{"compound": "crystalline Nb3V on amorphous zirconia, with 7 interfacial O atoms per nm²", "method": "r²SCAN with HSE06 band edges", "remark": "a learned potential made the glass; doubtful", "p-type barrier height [eV]": 3.895}
{"compound": "YPb3 on top of F-terminated diamond(111)", "method": "r²SCAN", "interfacial energy γ [J m⁻²]": -5.40}
{"compound": "Fm-3m KH(100) on R-3m NaLuS2(10-14)", "method": "r²SCAN+rVV10 with HSE06 band edges", "valence band lineup (film measured from the substrate) [eV]": -1.36, "conduction band lineup (film measured from the substrate) [eV]": -0.10}
{"compound": "P-3m1 palladium ditelluride (0001)/P-3m1 CaZn2P2(0001)", "method": "r²SCAN+rVV10 with HSE06 band edges", "remark": "this method failed a lab check: a barrier's change between two metals on one substrate", "n-type barrier height [eV]": 1.42, "p-type barrier height [eV]": 0.07}
{"compound": "Fm-3m Co2FeAl(111)/P-3m1 lanthanum oxide (0001) interface", "method": "r²SCAN+rVV10", "remark": "this method failed a lab check: work of separation", "work of separation [J m⁻²]": 2.24}
{"compound": "Mo0.25W0.75Te2/hafnium disulfide heterobilayer", "method": "r²SCAN+rVV10 with HSE06 band edges", "remark": "unreliable, as it has next to no gap; this method failed a lab check: barrier for holes", "valence band lineup (bottom layer measured from the top layer) [eV]": -1.934}
{"compound": "F-43m boron phosphide (110)/P42/mnm cobalt(II) fluoride (100) interface", "method": "r²SCAN+rVV10", "work of separation [J m⁻²]": 2.28, "closest atomic contact across the interface [angstrom]": 1.50, "interface dipole (ID) [eV]": 0.54}
{"compound": "AlP/In0.3125Al0.6875P on AlP(110)", "method": "HSE06 + spin-orbit coupling", "conduction band lineup (second layer measured from the first layer) [eV]": -0.007, "valence band lineup (first layer measured from the second layer) [eV]": -0.405, "computed band gap of the first layer [eV]": 2.250, "computed band gap of the second layer [eV]": 1.838}
{"compound": "Im-3m Li(100) on P42/mnm TiO2(100)", "method": "r²SCAN+rVV10 with HSE06 band edges", "remark": "this method failed a lab check: a barrier's change between two metals on one substrate", "n-type barrier height [eV]": 0.46, "p-type barrier height [eV]": 2.92}
{"compound": "P63/mmc Pt2Si3(10-10)/Pm-3m lead titanate (100) interface", "method": "r²SCAN+rVV10", "remark": "this method failed a lab check: work of separation", "work of separation [J m⁻²]": 1.37}
{"compound": "Pnnm calcium bromide (110)/R-3m boron(10-11) stack", "method": "r²SCAN+rVV10 with HSE06 band edges", "valence band lineup (film measured from the substrate) [eV]": -2.66, "conduction band lineup (film measured from the substrate) [eV]": 1.17}
{"compound": "substitutional Te at the SiO2/Si(001) interface, Si site, dimer model", "system": "1.69×10¹⁴ cm⁻²", "method": "HSE", "remark": "another sort of site lies lower; energies inside the oxide are probably several eV too high; a lone dopant may differ; an idealized interface; this method failed its lab check", "relative energy when substituting for Si in the bulk-like region of Si (main interface site = 0) [eV]": 0.36, "energy change on moving the impurity from the main interface site to a substitutional site in the third atomic layer of Si [eV]": 0.00, "site preference energy for O substitution in the interface, measured from the main interface site [eV]": -1.18, "ΔE (substituting for Si in bulk SiO2, relative to the main interface site) [eV]": 5.65}